DFT results

Ca1 Ga2 Pd2 in I4/mmm / r2SCAN / L* value 87 / CIE 1976 a* coordinate -2 / b* 13 / C* 13
Au4 Mg4 Pd5 in I4/m / r2SCAN / L* value 83 / CIE 1976 a* coordinate 1 / b* 6 / C* 6
Cr1 Pt6 Ti1 in P4/mmm / r2SCAN / L* value 82 / CIE 1976 a* coordinate 0.00 / b* -3 / C* 3
Al2 Sn2 Y1 in Cmcm / r2SCAN / L* value 88 / CIE 1976 a* coordinate 1 / b* -1 / C* 1
Ir1 Ni2 Zn1 in Pmm2 / r2SCAN / L* value 83 / CIE 1976 a* coordinate 1 / b* 3 / C* 3
Ga4 La2 Pt3 Rh1 in P-4m2 / r2SCAN / L* value 77 / CIE 1976 a* coordinate 0.00 / b* 3 / C* 3
La4 Si1 Te3 in I4/mmm / r2SCAN+rVV10 / L* value 61 / CIE 1976 a* coordinate -1 / b* 4 / C* 4
Mg6 Si2 Sr1 in P4/mmm / r2SCAN / L* value 86 / CIE 1976 a* coordinate -3 / b* 1 / C* 3